DFT results

Y2RhPd (P4/mmm) by DFT-r2SCAN => average QTAIM charge of Y 1.63 e, average QTAIM charge of Rh -1.72 e, average QTAIM charge of Pd -1.54 e
TbPdGa2 (Cmcm) by DFT-r2SCAN => average QTAIM charge of Tb 1.56 e, average QTAIM charge of Pd -1.12 e, average QTAIM charge of Ga -0.22 e
ScNbRh6 (P-6m2) by DFT-r2SCAN => average QTAIM charge of Sc 1.61 e, average QTAIM charge of Nb 1.47 e, average QTAIM charge of Rh -0.51 e
orthorhombic intermetallic Mg3CuGa2 (Ibam) by DFT-r2SCAN => average QTAIM charge of Mg 1.49 e, average QTAIM charge of Cu -0.52 e, average QTAIM charge of Ga -1.97 e
monoclinic magnesium nickel phosphide (Mg2Ni9P3) (C2/c) by DFT-r2SCAN => average QTAIM charge of Mg 1.63 e, average QTAIM charge of Ni -0.18 e, average QTAIM charge of P -0.56 e
ScSeS (P21) by DFT-r2SCAN => average QTAIM charge of Sc 1.84 e, average QTAIM charge of Se -0.63 e, average QTAIM charge of S -1.21 e
HoPO4 (I41/amd) by DFT-r2SCAN => average QTAIM charge of Ho 2.31 e, average QTAIM charge of P 3.89 e, average QTAIM charge of O -1.55 e
monoclinic intermetallic MgMnGa (P21/m) by DFT-r2SCAN => average QTAIM charge of Mg 1.52 e, average QTAIM charge of Mn 0.14 e, average QTAIM charge of Ga -1.66 e
BaSr3Pt (Cmc21) by r2SCAN+rVV10 => average QTAIM charge of Ba 0.64 e, average QTAIM charge of Sr 0.65 e, average QTAIM charge of Pt -2.59 e
monoclinic intermetallic Y5Cu2 (C2/c) by DFT-r2SCAN => average QTAIM charge of Y 1.06 e, average QTAIM charge of Cu -2.65 e
ZrTi2Ni2Pd2As4 (Pm) by DFT-r2SCAN => average QTAIM charge of Zr 1.68 e, average QTAIM charge of Ti 1.44 e, average QTAIM charge of Ni -0.13 e, average QTAIM charge of Pd -0.46 e, average QTAIM charge of As -0.85 e
triclinic C13H12Br2N2OZn (P-1) by r2SCAN+rVV10 => average QTAIM charge of N -0.98 e, average QTAIM charge of H 0.09 e, average QTAIM charge of Zn 1.13 e, average QTAIM charge of C 0.13 e, average QTAIM charge of O -0.65 e, average QTAIM charge of Br -0.62 e